(11-20) trigonal FeCo2 surface (P-3m1), 6.2 Å thick film; DFT-PBEsol; average nearest-neighbor distance: 2.379 Å; film thickness measured between the outermost atomic centers: 4.984 Å; minimum distance between any two atoms: 2.332 Å
monoclinic Sc2Sb2S3Te3 (Cm), isolated sheet, 1 monolayer; PBE+D3(BJ); average nearest-neighbor distance: 2.694 Å; geometric thickness (center to center of the outermost atoms): 6.967 Å; a-axis length: 3.994 Å; b-axis lattice constant: 6.900 Å
NbAs2 (C2/m), (010) surface, 6.8 Å film; DFT-PBE; average nearest-neighbor distance: 2.574 Å; film thickness measured between the outermost atomic centers: 5.216 Å; minimum distance between any two atoms: 2.502 Å
trigonal ZrPI (P3m1), isolated sheet, 1 monolayer; PBE+D3(BJ); average nearest-neighbor distance: 2.700 Å; geometric thickness (center to center of the outermost atoms): 3.283 Å; a-axis length: 3.854 Å
(110) beta-cristobalite silicon(IV) oxide surface (I-42d), 12.5 Å thick film; DFT-PBE; average nearest-neighbor distance: 1.605 Å; film thickness measured between the outermost atomic centers: 11.93 Å; minimum distance between any two atoms: 1.526 Å
Ga3Al2P2As3 (R3m), (11-20) surface, 4.0 Å film; DFT-PBE; average nearest-neighbor distance: 2.369 Å; film thickness measured between the outermost atomic centers: 2.629 Å; minimum distance between any two atoms: 2.301 Å
(110) tetragonal WGeSi surface (I4mm), 6.9 Å thick film; DFT-PBE; average nearest-neighbor distance: 2.553 Å; film thickness measured between the outermost atomic centers: 5.114 Å; minimum distance between any two atoms: 2.500 Å
(10-10) hexagonal manganese monoantimonide surface, 14.2 Å thick film; DFT-PBE; average nearest-neighbor distance: 2.722 Å; film thickness measured between the outermost atomic centers: 12.99 Å; minimum distance between any two atoms: 2.694 Å